Within r2SCAN+U, NaCa2Fe2O5 (space group #5) is found to have a heat of formation of -2.29 eV atom⁻¹.

Li2AgO2 (space group #115) was studied in r²SCAN, where its heat of formation equals -1.23 eV atom⁻¹.